Computed values

α-quartz silicon(IV) oxide, Cu–C complex (Cu_i–C_O), overall spin moment 1 μB when the defect charge is 0, 0 μB when it is -1, metastable arrangement when it is -1 by r2SCAN meta-GGA (remark: such barriers missed their lab check, and real ones can be far lower) → height of the crossing point above the initial-state minimum in the configuration coordinate diagram, electron capture at q = 0 0.23 eV, nonradiative electron capture barrier in the Marcus approximation, charge state 0 before capture 0.19 eV
magnesium monoxide, Tc at the Mg position (Tc_Mg), spin-polarized, total moment 2 μB at charge state +1 and 1 μB at charge state 0 by HISS (remark: the carrier changes its orbital on the way; from an extrapolated curve; such barriers missed their lab check, and real ones can be far lower) → height of the crossing point above the initial-state minimum in the configuration coordinate diagram, electron capture at q = +1 0.66 eV, height of the crossing point above the initial-state minimum in the configuration coordinate diagram, hole capture at q = 0 2.30 eV
wurtzite GaN (space group P63mc), Cd on Ga's site next to a vacancy of Ga, net spin 2 μB at charge +2 and 1 μB at charge +1 by HISS (remark: the same atoms are lower as another defect; from an extrapolated curve; such barriers missed their lab check, and real ones can be far lower) → height of the crossing point above the initial-state minimum in the configuration coordinate diagram, electron capture at q = +2 1.73 eV
4H-SiC (space group P63mc), O on C's site next to a vacancy of C, on the hexagonal site of C and the quasi-cubic site of C, net spin 1 μB at charge +1 and 0 μB at charge 0 by HISS (remark: from an extrapolated curve; such barriers missed their lab check, and real ones can be far lower) → height of the crossing point above the initial-state minimum in the configuration coordinate diagram, hole capture at q = 0 2.39 eV
β-gallium sesquioxide, Ir at the Ga position (Ir_Ga), gallium site having 6 oxygen neighbours, mean distance 2.00 Å, excess of spin-up over spin-down worth 2 μB at charge +2 and 1 μB at charge +1 by r2SCAN meta-GGA (remark: such barriers missed their lab check, and real ones can be far lower) → height of the crossing point above the initial-state minimum in the configuration coordinate diagram, electron capture at q = +2 1.14 eV, nonradiative electron capture barrier in the Marcus approximation, charge state +2 before capture 1.26 eV
alpha-Al2O3 (space group R-3c), C on O's site next to a vacancy of O, net spin 1 μB at charge -1 and 0 μB at charge -2, in a metastable form at charge -2 by r2SCAN meta-GGA (remark: such barriers missed their lab check, and real ones can be far lower) → height of the crossing point above the initial-state minimum in the configuration coordinate diagram, electron capture at q = -1 0.22 eV, nonradiative electron capture barrier in the Marcus approximation, charge state -1 before capture 0.25 eV, hole capture barrier from Marcus theory (initial charge state -2) 2.32 eV
aluminium nitride, Mo at the Al position (Mo_Al), spin-polarized, total moment 2 μB at charge state +1 and 1 μB at charge state 0 by HSE06 hybrid DFT (remark: the spin is unsure; from an extrapolated curve; such barriers missed their lab check, and real ones can be far lower) → height of the crossing point above the initial-state minimum in the configuration coordinate diagram, electron capture at q = +1 0.44 eV
elemental silicon, O–Au complex (O_i–Au_Si), spin-polarized, total moment 0 μB at charge state +1 and 1 μB at charge state 0 by r2SCAN meta-GGA (remark: from an extrapolated curve; such barriers missed their lab check, and real ones can be far lower) → height of the crossing point above the initial-state minimum in the configuration coordinate diagram, electron capture at q = +1 0.95 eV
monoclinic hafnium(IV) oxide (space group P21/c, monoclinic), H–vacancy complex (H_i–V_O), O sublattice position coordinated by 3 Hf atoms, mean separation 2.08 Å, total spin magnetization 1 μB (charge state +2), 0 μB (charge state +1), metastable state of the +2 defect by DD-r2SCAN (remark: one charge is never the lowest (negative U); the pair isn't bound at some charges; the carrier changes its orbital on the way; the host also self-traps holes; from an extrapolated curve; such barriers missed their lab check, and real ones can be far lower) → height of the crossing point above the initial-state minimum in the configuration coordinate diagram, hole capture at q = +1 0.08 eV
hafnon (hafnium(IV) silicate), Cu at the Hf position (Cu_Hf), spin-polarized, total moment 2 μB at charge state -1 and 1 μB at charge state -2 by HISS (remark: from an extrapolated curve; such barriers missed their lab check, and real ones can be far lower) → height of the crossing point above the initial-state minimum in the configuration coordinate diagram, hole capture at q = -2 0.08 eV
gallium monoarsenide, vacancy–S complex (V_Ga–S_As), spin-polarized, total moment 2 μB at charge state 0 and 1 μB at charge state -1 by HSE06 hybrid DFT (remark: the spin is unsure; from an extrapolated curve; such barriers missed their lab check, and real ones can be far lower) → height of the crossing point above the initial-state minimum in the configuration coordinate diagram, electron capture at q = 0 1.62 eV, nonradiative electron capture barrier in the Marcus approximation, charge state 0 before capture 1.58 eV, height of the crossing point above the initial-state minimum in the configuration coordinate diagram, hole capture at q = -1 0.01 eV, hole capture barrier from Marcus theory (initial charge state -1) 0.00 eV
cubic yttrium sesquioxide, O interstitial (O_i), spin-polarized, total moment 0 μB at charge state +2 and 1 μB at charge state +1 by DD-r2SCAN (remark: the carrier changes its orbital on the way; one vibration describes it poorly; the host also self-traps holes; such barriers missed their lab check, and real ones can be far lower) → height of the crossing point above the initial-state minimum in the configuration coordinate diagram, hole capture at q = +1 1.33 eV